DFT results

Q: What does r2SCAN give for Mn4CuZnN2 (space group Amm2) (remark: metallic, and in good metals electrons carry most of the heat)?
A: The B/G ratio is 1.34, the v_l is 5.74 km s⁻¹, the transverse acoustic velocity is 3.51 km s⁻¹, the average acoustic velocity is 3.88 km s⁻¹, the θ_D is 510 K and the minimum lattice contribution to the thermal conductivity is 1.4 W/mK.

Task: estimate the r2SCAN result for Pt3In2Si (space group Cmcm) (remark: metallic, and in good metals electrons carry most of the heat).
Answer: B/G ratio 2.94, v_l 4.19 km s⁻¹, transverse acoustic velocity 2.03 km s⁻¹, average acoustic velocity 2.28 km s⁻¹, θ_D 257 K and minimum lattice contribution to the thermal conductivity 0.66 W/mK

Task: estimate the r2SCAN result for Rh4Zn3Ga (space group P4/mmm) (remark: metallic, and in good metals electrons carry most of the heat).
Answer: B/G ratio 2.20, v_l 5.54 km s⁻¹, transverse acoustic velocity 2.95 km s⁻¹, average acoustic velocity 3.29 km s⁻¹, θ_D 414 K and minimum lattice contribution to the thermal conductivity 1.1 W/mK

Q: What does r2SCAN give for VW2 (space group Fmmm) (remark: metallic, and in good metals electrons carry most of the heat)?
A: The B/G ratio is 2.53, the v_l is 5.23 km s⁻¹, the transverse acoustic velocity is 2.66 km s⁻¹, the average acoustic velocity is 2.98 km s⁻¹, the θ_D is 360 K and the minimum lattice contribution to the thermal conductivity is 0.96 W/mK.